First-principles data

* bare TiN(100) slab, reaction [C2F3O2]* + MoO2Cl2 → Cl* + [C2F3O2]MoO2Cl* at a full inhibitor layer of CF3COOH (bound by CF3COOH → C2O2F3* + ½ H2; 5.6 per nm²), less one molecule per cell,, 1.78 nm² supercell: r2SCAN+rVV10 (remark: not checked against measurements) reaction energy (from the separated reactants to the adsorbed products) 0.59 eV